Computed values

compound, space group, system, theory, remark, result
Ca2LaCu4Ga2, C2/m, "V(Ga)^{×} center, simulation box of 27 atoms", vdW-DF, -, density of states within about 0.4 eV of the Fermi level 0.611 states/eV per atom
MnFe, P-6m2, "Cr(Fe) center, 1 out of 18", r2SCAN, -, density of states within about 0.4 eV of the Fermi level 1.147 states/eV per atom
ScHf4N4, I4/m, "V(Sc)^{×} center, simulation box of 36 atoms", r2SCAN, -, density of states within about 0.4 eV of the Fermi level 0.301 states/eV per atom
Sc5S7, C2/m, "V(S)^{×} center (site 2 of 4), simulation box of 36 atoms", LDA, -, density of states within about 0.4 eV of the Fermi level 0.349 states/eV per atom
MgSc3O, Pm-3m, -, r2SCAN, -, density of states within about 0.4 eV of the Fermi level 0.613 states/eV per atom
La2Ir4AsP3, P-4m2, -, HSE06, -, density of states within about 0.4 eV of the Fermi level 0.305 states/eV per atom
Ca2Pd4SnGe3, P-4m2, "As(Ge) center (4-fold site), 1 out of 12", PBEsol, -, density of states within about 0.4 eV of the Fermi level 0.490 states/eV per atom
Ru7Co3, P-6m2, "Mn(Co) center (site 1 of 2), 16.7% Mn-doped", GAM, -, density of states within about 0.4 eV of the Fermi level 1.010 states/eV per atom; spin polarisation near the Fermi level -10.32 %; largest spin moment on one atom 2.998 μB
CoPtSi, P4/nmm, -, HSE12, -, density of states within about 0.4 eV of the Fermi level 0.329 states/eV per atom
NiAgAl2, Fm-3m, -, HSE06, -, density of states within about 0.4 eV of the Fermi level 0.199 states/eV per atom; energy of mixing from NiAl and AgAl in the Pm-3m structure 34.57 meV/atom
RuCuZn2, P4/mmm, -, vdW-DF-cx, -, density of states within about 0.4 eV of the Fermi level 0.401 states/eV per atom
Nb3Co, Pm-3n, "Ir(Co) center, 1 out of 8", r2SCAN+rVV10, -, density of states within about 0.4 eV of the Fermi level 0.907 states/eV per atom
Nb2CSSe, P3m1, "Si(C) center, 1 out of 7", optB88-vdW, -, density of states within about 0.4 eV of the Fermi level 0.302 states/eV per atom
Pd5Te, C2/m, -, HSEsol, -, density of states within about 0.4 eV of the Fermi level 0.393 states/eV per atom
Y3Zn2Ga4, C2/m, "In(Ga) center (next to 2 Ga and 1 Zn), 1 out of 12", TASK, -, density of states within about 0.4 eV of the Fermi level 0.364 states/eV per atom
TiNb3Co8, P3m1, "Sn substituting for Nb (next to 12 Co and 4 Nb), 1 in 9", r2SCAN+rVV10, doubtful, density of states within about 0.4 eV of the Fermi level 1.178 states/eV per atom; spin polarisation near the Fermi level -23.73 %; net spin moment of the cell 34.99 μB; largest spin moment on one atom 1.770 μB
NbCrPt6, P4/mmm, -, PBEsol, -, density of states within about 0.4 eV of the Fermi level 0.792 states/eV per atom; spin polarisation near the Fermi level 55.05 %; largest spin moment on one atom 3.211 μB
Mg5Y6Bi, Immm, "V(Y)^{×} center (next to 1 Bi, 7 Mg and 6 Y), simulation box of 24 atoms", HSE06, -, density of states within about 0.4 eV of the Fermi level 0.703 states/eV per atom
Zn7Al, P-6m2, "Hg(Zn) center (site 3 of 3), 1 out of 21", r2SCAN, -, density of states within about 0.4 eV of the Fermi level 0.201 states/eV per atom
L12 MnPt3, Pm-3m, "As(Mn) center, 1 out of 8", PBEsol, -, density of states within about 0.4 eV of the Fermi level 0.801 states/eV per atom; spin polarisation near the Fermi level 30.00 %; net spin moment of the cell 30.01 μB; largest spin moment on one atom 3.789 μB
ScCr2Pd9, P4/mmm, "V(Pd)^{×} center (site 1 of 4), simulation box of 48 atoms", r2SCAN, not the ground state, density of states within about 0.4 eV of the Fermi level 0.984 states/eV per atom; spin polarisation near the Fermi level 35.74 %; largest spin moment on one atom 3.490 μB
ordered Si0.5Ge0.125Sn0.375, Cmm2, "V(Sn)^{×} center (next to 2 Si and 2 Sn), simulation box of 32 atoms", HSE06, -, density of states within about 0.4 eV of the Fermi level 0.172 states/eV per atom
NbV4B6, Cmmm, "Fe(V) center (site 2 of 2), 1 out of 16", MS-PBEl, -, density of states within about 0.4 eV of the Fermi level 0.352 states/eV per atom; spin polarisation near the Fermi level 0.15 %; net spin moment of the cell 2.291 μB; largest spin moment on one atom 1.892 μB
ZrTiAg, Cm, -, rMS-RPBEl, -, density of states within about 0.4 eV of the Fermi level 0.782 states/eV per atom
Y2Au4ZnGa3, C222, "Ni(Au) center (site 2 of 3), 1 out of 12", r2SCAN, -, density of states within about 0.4 eV of the Fermi level 0.459 states/eV per atom
Co3Se4, I41/amd, -, SCAN+rVV10, -, density of states within about 0.4 eV of the Fermi level 0.719 states/eV per atom
Hf2NbC3, P-3m1, -, TASK, -, density of states within about 0.4 eV of the Fermi level 0.217 states/eV per atom
Nb4AgSnC2, P-6m2, "neutral Ag-on-Sn antisite, 32-atom cell", HSE12s, -, density of states within about 0.4 eV of the Fermi level 0.419 states/eV per atom
Mg2FeRh4Ge, P4/mmm, "V(Ge)^{×} center, simulation box of 32 atoms", GAM, -, density of states within about 0.4 eV of the Fermi level 0.451 states/eV per atom; spin polarisation near the Fermi level -7.66 %; net spin moment of the cell 18.37 μB; largest spin moment on one atom 3.382 μB
Ir2Si, Pnma, "Co substituting for Ir (site 1 of 2), 1 in 16", HSE06, -, density of states within about 0.4 eV of the Fermi level 0.337 states/eV per atom
TaNb2WS2O6, Cm, -, optPBE-vdW, -, density of states within about 0.4 eV of the Fermi level 0.370 states/eV per atom
AgAuTe, C2/m, -, r2SCAN, doubtful: it relaxed to a cell whose proportions differ from the given one's by over 8%, density of states within about 0.4 eV of the Fermi level 0.139 states/eV per atom